Simulation summary

Within PBEsol, K3ClI2 (P-3m1) (-1.2% (11-20) biaxial strain) is found to have a lowest ω_opt(Γ) (< 0 if imaginary) of 44.59 cm⁻¹, an average ε_∞ of 2.831 and a n_avg (long-wavelength limit, mean over directions) of 1.683. Within CHGNet 0.3.0 (machine-learned potential), ordered Mg0.5Hg0.5Se (P-4m2) is found to have a Hill shear modulus of 5.90 GPa, a Young's modulus (Voigt–Reuss–Hill average) of 16.89 GPa, an elastic modulus C11 of 55.43 GPa, an elastic modulus C12 of 31.01 GPa, an elastic modulus C13 of 37.66 GPa and an elastic modulus C33 of 48.86 GPa. Within LDA, ZrAlB4 (Pmmm) (+2% biaxial strain in the (001) plane) is found to have a N(E) within ~0.2 eV of E_F of 0.171 states/eV per atom, a total energy per atom referenced to zero strain of 11.22 meV per atom and a mean in-plane stress σ_∥ (positive = tensile) of 9.542 GPa. Within GLLB-SC, aktashite (Hg3Cu6As4S12) (uniaxial strain ∥ [0001]: +1.5%) is found to have a theoretical lowest direct bandgap of 1.173 eV. Within PBEsol, AlRu3 (Immm) is found to have an a-axis length of 2.887 Å, a cell length b of 4.321 Å, a c of 8.553 Å, a ρ of 10.28 g/cm³ and an average nearest-neighbor distance of 2.505 Å. cubic Na3SbSe4 (I-43m) (-1.2% biaxial strain in the (001) plane) was studied in PBE+D3(BJ), where its total energy per atom referenced to zero strain equals 1.045 meV per atom and its mean in-plane stress σ_∥ (positive = tensile) equals -0.517 GPa. Sn3TiS4Se4 (C2/m) (uniaxial strain ∥ [001]: +2.4%) was studied in PET-OMat-S (machine-learned potential), where its V/N equals 25.5 Å^3/atom. Within PBE, ordered SnS0.4Se0.6 (R-3m) is found to have a V/N of 26.6 Å^3/atom. Within PBEsol, Mn4Cu4PAs3 (Amm2) (-2% (001) biaxial strain) (remark: not the ground state) is found to have a c of 12.84 Å, a ρ of 7.974 g/cm³ and an average nearest-neighbor distance of 2.354 Å. K2Se3 (Cmc21) (-3% biaxial strain in the (010) plane, other dimensions held) was studied in HSE06@PBE, where its theoretical lowest direct bandgap equals 1.373 eV. MoWS2Se2 (Pm) ((001)-plane biaxial strain: +3%, cell clamped out of plane) was studied in vdW-DF-cx, where its directionally averaged hole effective mass (harmonic mean) equals 0.672 m0. ZrTiBa2O6 (P4/mmm) (uniaxial strain ∥ [100]: +1%) was studied in r2SCAN, where its c equals 4.115 Å, its ρ equals 6.109 g/cm³, its average nearest-neighbor distance equals 2.187 Å, its minimum first-shell distance around Ti equals 1.985 Å, its maximum distance from Ti to its first-shell neighbors equals 2.057 Å and its average strain perpendicular to the loading direction equals -0.234 %.